Q: What does DFT (r2SCAN) give for Ba₂Mg₃Pt₂ intermetallic (space group C2/m, #12)?
A: The DOS(EF) is 0.45 per eV per atom.

Task: estimate the r2SCAN+rVV10 result for Tl3InCl6 (space group P42/m).
Answer: principal EFG component Vzz at the In site -1.13 ×10²¹ V/m², ηQ(In) 0.03, magnitude of CQ(In) 21.1 MHz and highest pure quadrupole resonance frequency of indium 3.52 MHz

Q: What does DFT (r2SCAN) give for TaCuGa intermetallic (space group I4/mmm, #139)?
A: The unscreened Drude plasma energy is 4.17 eV, the lowest principal unscreened plasma frequency is 4.10 eV, the first (lowest) plasmon energy is 18.69 eV, the opaque-surface solar absorptance α_sol is 47 %, the fraction of daylight transmitted by a 10-nm-thick film is 26 % and the width of the hyperbolic frequency range is 0.00 eV.

Q: What does hybrid DFT (HSE06) give for cubic RbClO₄ (space group F4̄3m, #216)?
A: The computed energy band gap is 7.24 eV.